Calculations on cubic IrPtAl₂ (space group Fm-3m, cubic) with HISS yield a density of states within about 0.2 eV of the Fermi level of 0.491 states/eV per atom and a mean Fermi velocity of 5.983 10⁵ m/s.

Calculations on orthorhombic Ti₃Ru (space group Immm, orthorhombic) (+2% equibiaxial strain in (001)) with HSE yield a density of states within about 0.2 eV of the Fermi level of 0.728 states/eV per atom, a mean Fermi velocity of 3.160 10⁵ m/s, an energy relative to the unstrained cell of 11.90 meV/atom and a mean in-plane stress, positive in tension of 5.865 GPa.

Calculations on tetragonal CoPt₈ (space group I4/mmm, tetragonal) with HSE yield a density of states within about 0.2 eV of the Fermi level of 0.596 states/eV per atom, a spin polarisation near the Fermi level of -2.62 % and a largest spin moment on one atom of 2.520 μB.

With HSE, we obtain for tetragonal LaY₂TiO (space group P4/mmm, tetragonal) (at the lattice parameters of LaY₂ZrO) a density of states within about 0.2 eV of the Fermi level of 0.742 states/eV per atom, a spin polarisation near the Fermi level of -22.45 % and a largest spin moment on one atom of 2.016 μB.